DFT results

tetragonal ordered In₀.₅Ga₀.₅N (P4̄m2) / PET-MAD-S 1.6+D3(BJ) (machine-learned potential) / volume per atom 13 A^3/atom
monoclinic KNa₂TlBrCl₃ (Pm) / HSE06 / volume per atom 29 A^3/atom